Simulation summary

compound	system	functional	remark	result
α-cristobalite SiO2(101) slab with single (Q3) silanols at a coverage of 4.9 nm⁻²	Si atom (in C4H12NOSi; bonded to H, O and N, and to O of the surface) of the adsorbed product of the step O-SiH2(NHtBu)* + OH → O-SiH(NHtBu)(OH)* + H (earlier: SiH2(NHtBu)2 binds at O-H and loses NHtBu as tBuNH2), adsorbate coverage of 0.61 per nm²	r2SCAN ΔSCF on r2SCAN+rVV10 geometries	its lab check passed, but had no case like this; the product may have lower forms	core-level Si 2p3/2 binding energy (from the vacuum level of the adsorbate-free surface, calibrated to one measured line) 107.69 eV; core-level Si 2p3/2 binding-energy shift (relative to the substrate's own line) -0.96 eV; initial-state part of the Si 2p3/2 shift (relative to the substrate's own line) -0.89 eV; final-state (screening) part of the Si 2p3/2 shift (relative to the substrate's own line) -0.07 eV
Si0.5Ge0.5(100) slab with one Si-bound OH and one Ge-bound H per dimer, alternating between the two sides of the row	surface Si atom (bonded to 3 Ge, and to O of the adsorbate; 2.7 Å below the adsorbate-free surface's top heavy atom) beside reacted N2O (split into N2 (with no bond to the surface) and O (on Si)), adsorbate coverage of 0.82 per nm²	PBEsol ΔSCF on r2SCAN+rVV10 geometries	one random arrangement of the alloy; other products may be lower	core-level Si 2p3/2 binding energy (from the vacuum level of the adsorbate-free surface, calibrated to one measured line) 104.55 eV; core-level Si 2p3/2 binding-energy shift (relative to the substrate's own line) 0.79 eV
adsorbate-free β-Si3N4(10-10)	surface Si atom (bonded to 3 N, and to Cl of the adsorbate; 0.3 Å above the adsorbate-free surface's top heavy atom) beside intact adsorbed SiMe3Cl, adsorbate coverage of 0.76 per nm²	r2SCAN ΔSCF on r2SCAN+rVV10 geometries	its lab check passed, but had no case like this; at best metastable, as a reacted form is lower	core-level Si 2p3/2 binding energy (from the vacuum level of the adsorbate-free surface, calibrated to one measured line) 108.23 eV; core-level Si 2p3/2 binding-energy shift (relative to the substrate's own line) 0.84 eV; initial-state part of the Si 2p3/2 shift (relative to the substrate's own line) 0.83 eV; final-state (screening) part of the Si 2p3/2 shift (relative to the substrate's own line) 0.01 eV
p(2×2)-O/Ir(111) (0.25 ML, fcc hollow)	Si atom (bonded to 3 H and N) of intact adsorbed SiH3(NEt2), adsorbate coverage of 0.98 per nm²	r2SCAN ΔSCF on r2SCAN+rVV10 geometries	its lab check passed, but had no case like this; at best metastable, as a reacted form is lower	core-level Si 2p3/2 binding energy (from the Fermi level, calibrated to one measured line) 100.70 eV
clean Si(111)-(2×2) adatom–rest-atom surface	surface Si atom (bonded to H and 3 Si; 1.1 Å below the adsorbate-free surface's top heavy atom) beside reacted HCl (split into Cl (on Si) and H (on Si)), adsorbate coverage of 0.65 per nm²	PBEsol ΔSCF on r2SCAN+rVV10 geometries	the real surface's full reconstruction is left out; other products may be lower	core-level Si 2p3/2 binding energy (from the vacuum level of the adsorbate-free surface, calibrated to one measured line) 104.38 eV; core-level Si 2p3/2 binding-energy shift (relative to the substrate's own line) 0.15 eV
bare CoSi2(111), ending in a Si-Co-Si trilayer	surface Si atom (bonded to 3 Co and Si, and to Cl and Mo of the adsorbate; 0.1 Å above the adsorbate-free surface's top heavy atom) beside reacted MoOCl4 (split into Cl2MoO (on Co and Si), Cl (on Si) and Cl (on Co and Si)), coverage 0.91 per nm²	RPBE ΔSCF on r2SCAN+rVV10 geometries	its lab check passed, but had no case like this; other products may be lower	core-level Si 2p3/2 binding energy (from the Fermi level, calibrated to one measured line) 99.80 eV; core-level Si 2p3/2 binding-energy shift (relative to the substrate's own line) 0.31 eV
bare amorphous Al2O3	Si atom (bonded to N and 3 C) of intact adsorbed SiMe3(NMe2), coverage 0.90 per nm²	r2SCAN ΔSCF on r2SCAN+rVV10 geometries	its lab check passed, but had no case like this; one small patch, and a learned potential made the glass; at best metastable, as a reacted form is lower	core-level Si 2p3/2 binding energy (from the vacuum level of the adsorbate-free surface, calibrated to one measured line) 106.92 eV
clean (11-20) surface of the 4H polytype of SiC	surface Si atom (bonded to 3 C, and to Cl of the adsorbate; 0.1 Å below the adsorbate-free surface's top heavy atom; Si-C 1.78 to 1.89 Å, Si-adsorbate Cl 2.26 Å) beside intact adsorbed HfCl4, adsorbate coverage of 0.93 per nm²	r2SCAN ΔSCF on r2SCAN+rVV10 geometries	its lab check passed, but had no case like this	core-level Si 2p3/2 binding energy (from the vacuum level of the adsorbate-free surface, calibrated to one measured line) 105.89 eV; core-level Si 2p3/2 binding-energy shift (relative to the substrate's own line) 0.35 eV; initial-state part of the Si 2p3/2 shift (relative to the substrate's own line) 0.24 eV; final-state (screening) part of the Si 2p3/2 shift (relative to the substrate's own line) 0.11 eV